Computed values

According to DFT-r2SCAN, AlGa2N3 (space group P3m1) has a K0 of 202 GPa.
At the DFT-PBEsol level, TaCu2KSe4 (space group Ama2) (biaxial ε∥ = -1%, (010) plane) shows an E_strain of 1.502 meV per atom.
According to DFT-PBE, magnesium germanium nitride (MgGeN2) (space group P3m1) (remark: without LO-TO splitting) has a highest Γ-point phonon frequency of 809 cm⁻¹.
At the AM05 level, lanthanum aluminum oxide (LaAlO3) (space group I4/mcm) shows a ΔEf of -3.35 eV atom⁻¹. Experimentally, LaAlO3 (perovskite, R-3c) has a formation enthalpy of -1801.6 kJ/mol (298 K).
According to PET-MAD-S 1.6 (machine-learned potential), HgCd5Te6 (space group C2/m) has a V/N of 29.6 Å3/atom.
According to PET-OMAD-S (machine-learned potential), In2GaBN4 (space group P3m1) has a ΔEf of -0.04 eV atom⁻¹.
According to MACE-MPA-0 (machine-learned potential), Co3NiZr2 (space group R-3m) has a K0 of 174 GPa.
According to MACE-MPA-0 (machine-learned potential), ordered Si0.75Ge0.25O2 (space group C2) has a ΔEf of -2.68 eV atom⁻¹.
At the PET-MAD-S 1.6 (machine-learned potential) level, BiSbTe4 (space group C2/m) shows an ω_max(Γ) of the simulation cell of 140.5 cm⁻¹.
At the DFT-PBE level, CdSnSSe (space group P4/mmm) (on the lattice of PbSnSSe) shows a mean nearest-neighbour distance of 3.016 angstrom and an average of the 6 shortest interatomic distances from the Cd site of 3.020 angstrom.
According to DFT-PBEsol, PbZnSe2 (space group R-3m) has a calculated bandgap of 0.00 eV.
According to DFT-PBEsol, VBe3O4 (space group Pm-3m) has a K0 of 227 GPa.